Calculations on Ba2Sr2MoRuO8 (space group Amm2) with PBEsol+U (remark: doubtful: it includes the strain energy of another functional's geometry) yield an excess enthalpy over a mechanical mixture of I4mm BaSrRuO4 and I4mm BaSrMoO4 of -69.00 meV/atom.